Formula, Symmetry, Method, Result, measured
cubic caesium lead iodide (CsPbI3), No. 221, DFT (PBEsol), calculated density 4.935 g/cm^3; mean NN distance 3.377 Å; unit-cell parameter a 6.237 Å; average Cs-site bond length (12 nearest neighbors) 4.410 Å, a = 6.289 Å (cubic perovskite)
tetragonal KNa2SbCl6, No. 83, DFT (PBE), calculated density 2.179 g/cm^3; mean NN distance 2.777 Å; unit-cell parameter a 7.636 Å; lattice parameter c 5.483 Å; average distance from the Cl site to the atoms in its nearest-neighbour shell 2.684 Å, -
TiO2, P63/mmc, DFT (r2SCAN), calculated density 1.816 g/cm^3; mean NN distance 1.810 Å; unit-cell parameter a 5.915 Å; lattice parameter c 9.643 Å; average Ti-site bond length (4 nearest neighbors) 1.810 Å, "TiO2 (rutile, P42/mnm): density 4260 kg/m³ (298 K)"
tetragonal GeSb2Se2Te2, No. 119, DFT (r2SCAN), calculated density 5.886 g/cm^3; mean NN distance 2.907 Å; unit-cell parameter a 5.873 Å; lattice parameter c 11.93 Å; average Sb-site bond length (6 nearest neighbors) 2.941 Å, -
tetragonal NbZrAlN3, No. 107, DFT (PBE), calculated density 6.587 g/cm^3; mean NN distance 2.091 Å; unit-cell parameter a 3.100 Å; lattice parameter c 13.28 Å; average Al-site bond length (6 nearest neighbors) 2.123 Å, -
HfZrTaN3, P3m1, DFT (PBEsol), calculated density 12.21 g/cm^3; mean NN distance 2.217 Å; unit-cell parameter a 3.165 Å; lattice parameter c 7.724 Å; average Ta-site bond length (6 nearest neighbors) 2.201 Å, -
rock-salt SiC, Fm-3m, DFT (PBEsol), calculated density 4.051 g/cm^3; mean NN distance 2.018 Å; unit-cell parameter a 4.036 Å; shortest distance between silicon and a neighbouring atom 2.018 Å, "SiC (α (hexagonal), P63mc): density 3.21 g/cm³"
CsCl-type nickel monoaluminide, -, DFT (PBEsol), calculated density 6.042 g/cm^3; mean NN distance 2.482 Å; unit-cell parameter a 2.866 Å; average Ni-site bond length (12 nearest neighbors) 2.610 Å, "density 5.9 g/cm³ (B2, approximate), a = 2.88 Å (B2, kappa-iii precipitate in cast nickel-aluminium bronze)"
tetragonal Fe5Co2Pd3, No. 123, DFT (PBE), calculated density 9.175 g/cm^3; mean NN distance 2.551 Å; unit-cell parameter a 2.741 Å; lattice parameter c 17.25 Å; average Pd-site bond length (12 nearest neighbors) 2.708 Å, -
cubic MgNi2Zn, No. 225, DFT (PBEsol), calculated density 6.960 g/cm^3; mean NN distance 2.522 Å; unit-cell parameter a 5.825 Å; average Zn-site bond length (8 nearest neighbors) 2.522 Å, -
Na3CaLaSe4, P-43m, DFT (PBEsol), calculated density 3.242 g/cm^3; mean NN distance 2.842 Å; unit-cell parameter a 6.610 Å; average La-site bond length (4 nearest neighbors) 2.899 Å, -
TiSi3C4, P3m1, DFT (PBE), calculated density 3.337 g/cm^3; mean NN distance 1.919 Å; unit-cell parameter a 3.146 Å; lattice parameter c 10.46 Å; average Ti-site bond length (4 nearest neighbors) 2.016 Å, -